Calculated properties

1. orthorhombic Sr4Y2Cu4Fe2O15 in Fmmm: r2SCAN+U ΔEf -2.26 eV per atom
2. monoclinic La2AuTe4 in P21/m: r2SCAN+rVV10 ΔEf -1.31 eV per atom
3. trigonal BaSrNiF6 in P-31c: r2SCAN+U ΔEf -3.49 eV per atom
4. monoclinic AgGeSeS2 in C2/m: r2SCAN+rVV10 ΔEf -0.20 eV per atom
5. CaAu2Al2 in I4/mmm: r2SCAN ΔEf -0.69 eV per atom
6. Pt5Be4Zn in P4/mmm: r2SCAN ΔEf -0.76 eV per atom
7. orthorhombic V2MoSi in Ama2: r2SCAN ΔEf -0.52 eV per atom
8. C6H4CuN2O10 in C2/c: r2SCAN+rVV10 ΔEf -0.56 eV per atom
9. orthorhombic ScMgRu in Cmcm: r2SCAN ΔEf -0.34 eV per atom
10. monoclinic Yb5Re2O12 in C2/m: r2SCAN ΔEf -2.92 eV per atom
11. monoclinic AgCuMnCl6 in C2/c: r2SCAN+U ΔEf -0.94 eV per atom
12. SrLaMgIn in F-43m: r2SCAN ΔEf -0.36 eV per atom
13. C14H11N3S2 in P-1: r2SCAN+rVV10 ΔEf 0.04 eV per atom
14. Fr3Br2Cl in P-3m1: r2SCAN+rVV10 ΔEf -2.03 eV per atom
15. monoclinic Sr5IrAg in C2/c: r2SCAN ΔEf -0.14 eV per atom
16. orthorhombic BaNdSn2S6 in Pmc21: r2SCAN ΔEf -1.40 eV per atom